hybrid DFT (HSE06) predicts that the (100) facet of magnesium copper arsenide MgCuAs (space group P4/nmm, #129) (MgCuAs-terminated, with MgCuAs beneath, from the bulk band edges) has an ionization potential (IP) of 4.2 eV.

r2SCAN+rVV10 with HSE06 band edges predicts that O on P's site in NaP15 (space group P-1) (site 2i at 0.11 0.91 0.35, in the growth that favours it most) has an energy of formation for net charge +1 with the electron chemical potential at the VBM of 0.73 eV, an energy of formation for net charge 0 with the electron chemical potential at the VBM of 2.02 eV and an energy of formation for net charge -1 with the electron chemical potential at the VBM of 3.36 eV.

hybrid DFT (HSE06) gives 15R-zinc sulphide (01-12) (terminated by half a layer of S, with Zn, S and Zn beneath, from the bulk band edges) an EA of 3.5 eV. In the lab, ZnS (phase not stated) shows an electron affinity of 3.9 eV (300 K).

DFT (r2SCAN) predicts that Nb7B4C4 (101) (space group Immm, #71) (B-terminated, with Nb and C beneath) has a half the trace of the surface stress tensor (tensile positive) of 1.0 N/m.